DFT results

formula	symmetry	system	method	result
ordered Hg0.5Zn0.5S0.5Se0.5	R3m	neutral sulfur vacancy (V_S), relative to the pure elements, supercell of 28 atoms	r²SCAN	formation energy 1.77 eV
NaBa4Ta3O12	Im-3m	-	r²SCAN	formation energy per atom -3.18 eV per atom